DFT results

- monoclinic HfO2 (P21/c, monoclinic), La–F complex (LaHf–FO), charge -1, spin 1/2, on the O site with 3 Hf at a mean 2.08 Å, about C1 symmetry, nucleus: Hf with 7 O at 2.07 to 2.25 Å, 3.17 Å from the atom with the most spin: HSE06 (remark: this charge is never the stable one) site spin magnetisation (Voronoi-cell integration) 0.177 electrons, s-orbital spin population in the atom's PAW sphere 0.001 electrons, p-orbital spin population in the atom's PAW sphere 0.003 electrons, integrated d spin density inside the atomic PAW sphere 0.147 electrons
- otherwise unpassivated GaSb(110) surface, reaction AsH3(g) + CH3* → AsH2* + CH4(g) (exchange with a surface group; the molecule's H atom bonds to the surface group's C atom, and the rest of the molecule stays on the surface) at a surface Ga atom, co-adsorbed H on an adjacent Sb, slab supercell with 1.58 nm² surface area per side: r2SCAN+rVV10 Bader charge of the reacting C atom at the transition state -0.46 e, Bader charge of the reacting As atom at the transition state 0.30 e, Bader charge of the reacting H atom at the transition state 0.18 e
- clean AlAs(001)-c(4×4)β, neutral Ga atom on Al's site, 1.28 nm² cell: HSE06-D3(BJ)//r2SCAN+rVV10 (remark: r2SCAN+rVV10 missed its lab check) segregation energy from the ninth to the third atomic layer (negative if favourable) -0.06 eV, ΔE_seg, 9th → 5th atomic layer (< 0 if favourable) 0.00 eV, energy change on moving the solute from the ninth to the seventh atomic layer (negative if favourable) 0.00 eV
- parallel GaSe-type AlSe/PtSe2 heterobilayer (AlSe on top) in AbC/BccB stacking, sites labeled bottom to top, uppercase for anions and lowercase for cations, strained to the same lattice parameter: HSE06 on r2SCAN+rVV10 geometries (remark: not checked against measurements) calculated Eg 1.85 eV
- amorphous Al2O3 with F (rearranged, 5.4 HF adsorbed per nm²), removal of one surface atom as H2O(g), simulation cell with a 1.11 nm² cross-section parallel to the surface: RPBE//r2SCAN+rVV10 (remark: not checked against measurements; a rebuilt layer, which a real surface needn't reach; an upper bound; one patch of a glass that a learned potential made) minimum removal energy over the sites sampled, any ligands coming from the surface 0.71 eV
- amorphous Ga-Zn oxide (Ga:Zn = 1:5), Zn atom (bonded to 4 O; 3.12 Å from the defect) at an O vacancy (charge 0; the missing O was bonded to 2 Ga and 1 Zn; nearest metals Ga at 1.3 Å, Ga at 1.5 Å, Zn at 2.6 Å, Zn at 3.1 Å and Zn at 3.1 Å): LAK on r2SCAN geometries (remark: such values missed their lab check; a learned potential made the glass) C_Q(⁶⁷Zn) -19.8 MHz
- gaseous MoCl2I2: r2SCAN-D4//ωB97X-D3(BJ) (remark: the singlet is spin-contaminated, so the true gap may be twice this) E(singlet) − E(triplet) 40.4 kJ mol⁻¹
- the reaction Rh(C2H4)2(Cp)* → Rh(cyclo[CCHCHCHCH])(C2H4)2* + H* on Rh(211) precovered with 7.9 O per nm², 1.78 nm² cell: RPBE//rev-vdW-DF2 (remark: the layer rearranges into a higher form than its reference, and a lower one may exist; an adsorbate's ring lies on the surface, and has nearly left its metal; an adsorbed state may be short-lived; the barrier may be too high, as the path starts above the reactants' lowest state; the reactant is unbound in this method, so this means little) activation energy from the adsorbed reactant 1.52 eV
- interstitial B at the Si-terminated NiSi2(111)/N-terminated TiN(111) coincidence interface, one solute per 0.88 nm² of interface, lattice-matched at 7:12 surface cells with a 10.9° twist, mismatch strain of -2.8% and -2.8% taken up by TiN: PBEsol (remark: the same calculation in r2SCAN missed its lab check; an idealized interface, with no sites tried inside the TiN; the conductor would break within itself first; the fracture surfaces are metastable) solute-induced change in the work of separation per solute atom in the Rice-Wang model, solute on the TiN side after fracture (negative = embrittling) -2.57 eV
- a-As2Se3, reaction Se-Se + HCl → Se-Cl + H-Se of one molecule with one Se-Se bond, d(Se–Se) = 2.35 Å for a single typical bond, attacked Se: 1 Se, 1 As, leaving Se: 1 Se, 1 As, 103° to the bond: PBE0-D3(BJ) on r2SCAN+rVV10 geometries (remark: not checked against measurements; a learned potential made the glass) reactant complex energy with respect to the isolated molecule and the empty glass -0.21 eV
- elementary step Al(C2H5)F2* + * → AlF2* + C2H5* on Al-terminated NiAl(100): r2SCAN+rVV10//rev-vdW-DF2 (remark: this method puts whole depositions too far uphill) surface reaction energy ΔE, each adsorbate in its own cell 0.18 eV
- clean β-Si3N4(0001) surface, O atom (bonded to C and Ti, and to Si of the surface; one of 2 alike) of intact adsorbed Ti(OiPr)4, adsorbed at a surface density of 0.67 × 10¹⁴ per cm²: r2SCAN on r2SCAN+rVV10 geometries (remark: the surface is metastable, as it has a lower form) ground-state Bader charge of O -1.35 e, atoms-in-molecules (AIM) charge on O with the core vacancy present and its charge counted -0.81 e, gain in QTAIM electron population of the adsorbate due to the core hole (exaggerates the charge transfer) 0.19
- clean (110)-oriented molybdenum surface, one impact of a neutral 5 eV Cl atom, normal incidence, impact line 0.87 Å from a top Mo atom and 0.84 Å from another Mo atom 2.1 Å below the top, slab at 0 K, at peak force on the projectile: r2SCAN (remark: not checked against measurements; one trajectory, not a mean) potential energy referenced to the undisturbed surface and a distant projectile 1.50 eV
- an extra La atom in amorphous CaMgSi2O6, charge +3, Fermi level at mid-gap, mean over cells' lowest sites: PBEsol on r2SCAN geometries (remark: not checked against measurements; a learned potential made the glass) insertion energy relative to bulk La -4.09 eV, solution energy referenced to the isolated La atom -8.84 eV
- Ni3Si (nickel silicide) (Pm-3m, cubic), decohesion between adjacent (111) planes, L1₂-ordered: r2SCAN (remark: this method missed its lab check; r2SCAN probably overstates the clean faces' magnetism; leaves out plastic flow and lattice trapping) ideally brittle (Griffith) mode I toughness, minimised over crack front orientation 1.22 MPa m^0.5, maximum Griffith mode-I fracture toughness over crack-front directions 1.23 MPa m^0.5
- O vacancy near the interface of SiO2 on the polar faces of 4H-SiC, 5.2 Å into the amorphous SiO2 from interface 1, the Si face, (0001), of 4H-SiC against SiO2, total charge 0, reaction: Si-Si + a free H atom → Si• + H-Si, or a bridge of H: HSE06 (remark: one path at one site in one model; not checked against measurements) IS energy w.r.t. neutral site + H atom at infinite separation 0.08 eV, E_fin relative to the isolated neutral site and a free H atom -1.85 eV
- AlSb (F-43m) with Te on 3.12% of the Sb sites (5.4×10²⁰ cm⁻³), periodic array of neutral dopants, at the undoped r2SCAN+rVV10 lattice, no spin-orbit coupling: r2SCAN (remark: the same calculation in HSE06 missed its lab check) calculated energy gap change of the dopant-free host with an equal number of excess electrons in a homogeneous neutralizing background -0.008 eV
- the gas-phase abstraction Ir(Me-amd)(CO)2 + H → Ir(CH3NC(CH2)NCH3)(CO)2 + H2, Me-amd: N,N'-dimethylacetamidinate: ωB97X-D3(BJ) ΔS‡ (298 K, 1 bar, doublet path, vs. separated reactants) -100.5 J/(mol K), ΔZPE‡ (doublet, relative to separated reactants) -6.5 kJ mol⁻¹
- Si-site P complexed with H in the vicinity of the Si(001)–Al2O3 interface, 3.2 Å into the silicon from its upper (001) interface with Al2O3 (interface 1): HISS (remark: one site in one model; the passivant doesn't stay bonded at the defect; the same calculation in HSE06 missed its lab check) defect level (+2/0) above EV of silicon 0.27 eV
- 4H-SiC (P63mc, hexagonal), F–Be complex (F_{i}–Be_{Si}), 4H polytype, charge 0, spin 1/2, on the hexagonal site of Si, about Cs symmetry, nucleus: C with 3 Si at 1.84 to 1.85 Å, with the most spin: r2SCAN on HSE06 geometries site spin magnetisation (Voronoi-cell integration) 0.647 electrons
- Ru(acac)2(CO)2* → Ru(acac)(CO)2* + acac* on Ru(10-15) with 5.9 O nm⁻² preadsorbed, 1.69 nm² cell, acac: acetylacetonate: r2SCAN+rVV10//rev-vdW-DF2 (remark: the same calculation in rev-vdW-DF2 missed its lab check on clean surfaces' barriers; the layer rearranges into a higher form than its reference, and a lower one may exist; the search may have missed a lower arrangement of the layer; the clean surface was searched harder than the layer; DFT didn't follow the whole path; the clean surface's value is doubtful; it binds differently on the clean surface) transition-state destabilization relative to the clean surface, both energies referenced to the gas (positive = less stable) 2.92 eV
- wurtzite ZnO (P63mc, hexagonal), Se atom occupying an O lattice site (SeO), net magnetization 1 μB (q = +1), 0 μB (q = 0): HISS (remark: such barriers missed their lab check, and real ones can be far lower) classical barrier for electron capture at charge state +1 (configuration-coordinate diagram) 1.16 eV, Marcus-theory energy barrier to electron capture, initial charge +1 1.49 eV, non-radiative hole-capture barrier by Marcus theory, starting from charge state 0 0.00 eV
- CoCp(CO)2 adsorbed on Co/Si-terminated CoSi(100) precovered with 5.1 I per nm², 1.56 nm² of surface per periodic cell: r2SCAN+rVV10//rev-vdW-DF2 (remark: the slab's lower magnetic state isn't used; a rough estimate, and no saddle) energy required to push the molecule through the adsorbed layer, relative to the gas 1.26 eV
- a free-standing (-111) film of 6 cation layers cut from monoclinic (P21/c) ZrO2, bare, doped with 2 Nd for Zr and 1 O vacancy per 44 Å² cell, dopants in the second cation layer: r2SCAN+rVV10 (remark: not checked against measurements; includes a move of the O vacancy to the surface) ΔE_sol for host + hexagonal Nd2O3 → Nd-doped host + monoclinic ZrO2 0.316 eV per Nd, Δ(E_vac,near − E_vac,far) on doping (faces near to and far from the dopants) -0.16 eV